Simulation summary

RbTlInCl3 (C2/m) was studied in DFT-r2SCAN, where its E$_{g}$ (r2SCAN, no SOC) equals 1.71 eV.